Simulation summary

* Y2MgRh3Ge4 (#115): r2SCAN meta-GGA L* (CIELAB colour) 72, CIELAB a* 7, b* (CIELAB color) 3, chroma (C*ab) 8
* YPd3Ga2 (#191): r2SCAN meta-GGA L* (CIELAB colour) 80, CIELAB a* -4, b* (CIELAB color) 18, chroma (C*ab) 19
* HfZr3As2P2 (#156): r2SCAN meta-GGA L* (CIELAB colour) 75, CIELAB a* -1, b* (CIELAB color) 4, chroma (C*ab) 5
* MgAgGa4 (P2/m): r2SCAN meta-GGA L* (CIELAB colour) 92, CIELAB a* 0.00, b* (CIELAB color) -1, chroma (C*ab) 1
* YCoP (#194): r2SCAN meta-GGA L* (CIELAB colour) 79, CIELAB a* -2, b* (CIELAB color) 21, chroma (C*ab) 21
* Ag2Au6In (#12): r2SCAN meta-GGA L* (CIELAB colour) 89, CIELAB a* 4, b* (CIELAB color) 19, chroma (C*ab) 20
* CaZrSb2 (#166): r²SCAN+rVV10 L* (CIELAB colour) 62, CIELAB a* 5, b* (CIELAB color) -8, chroma (C*ab) 10
* Hf2AlSi (#11): r2SCAN meta-GGA L* (CIELAB colour) 75, CIELAB a* 0.00, b* (CIELAB color) 2, chroma (C*ab) 2
* ScNiIrAl (#216): r2SCAN meta-GGA L* (CIELAB colour) 68, CIELAB a* 5, b* (CIELAB color) 1, chroma (C*ab) 5
* Pd8Te (#139): r2SCAN meta-GGA L* (CIELAB colour) 86, CIELAB a* 0.00, b* (CIELAB color) 6, chroma (C*ab) 6
* SrAg2Sb2 (#129): r²SCAN+rVV10 L* (CIELAB colour) 67, CIELAB a* -2, b* (CIELAB color) -7, chroma (C*ab) 7
* LaAu2Al (R-3m): r2SCAN meta-GGA L* (CIELAB colour) 75, CIELAB a* 3, b* (CIELAB color) 2, chroma (C*ab) 4